First-principles data

We ran MACE-MPA-0 (machine-learned potential) on BaPbOS (R3m) (+2% uniaxial strain along [0001]) and found that its energy relative to the unstrained structure is 1.328 meV per atom and its uniaxial stress (tension positive) is 0.849 GPa. When SiO2 (P6222) (-2% biaxial strain in the (0001) plane) is calculated with non-SCC DFTB (tight binding), the energy relative to the unstrained structure is 4.477 meV per atom and the mean in-plane stress (negative in compression) is -2.744 GPa. We ran SevenNet-0+D3(BJ) (machine-learned potential) on NbTaO5 (Pmm2, orthorhombic) (+1% uniaxial strain parallel to [001]) (remark: doubtful) and found that its energy relative to the unstrained structure is 1.109 meV per atom and its uniaxial stress (tension positive) is 2.812 GPa. We ran DFT (PBEsol) on ThTi2O6 (C2/c) (+1% uniaxial strain along [010]) and found that its energy relative to the unstrained structure is 0.654 meV per atom and its uniaxial stress (tension positive) is 1.712 GPa. We ran PET-OMat-S (machine-learned potential) on PdBe5 (F-43m, cubic) ((110)-plane biaxial strain: +0.5%) and found that its energy relative to the unstrained structure is 0.477 meV per atom and its mean in-plane stress (negative in compression) is 1.705 GPa. When Cu5Ni3 (Cm, monoclinic) ((001)-plane biaxial strain: +1.5%) is calculated with MACE-MPA-0 (machine-learned potential), the energy relative to the unstrained structure is 2.982 meV per atom and the mean in-plane stress (negative in compression) is 2.682 GPa. We ran MACE-MPA-0 (machine-learned potential) on GeSi3 (C2/m, monoclinic) (-1.5% uniaxial strain parallel to [100]) and found that its energy relative to the unstrained structure is 2.169 meV per atom and its uniaxial stress (tension positive) is -2.204 GPa. When GeSi3C6 (Cm, monoclinic) ((010)-plane biaxial strain: -2.4%) is calculated with r2SCAN meta-GGA (remark: doubtful), the energy relative to the unstrained structure is 18.45 meV per atom.